Calculated properties

DFT-r2SCAN gives HfInN2 (P4/mmm) a longitudinal speed of sound in a polycrystal of 5.464 km/s, a transverse speed of sound in a polycrystal of 2.820 km/s and an elastic Debye temperature of 406.5 K.

DFT-PBEsol gives cubic NiPt7 (Fm-3m) a density of states within about 0.2 eV of the Fermi level of 1.668 states/eV per atom, a spin polarisation near the Fermi level of -25.79 % and a largest spin moment on one atom of 0.904 μB.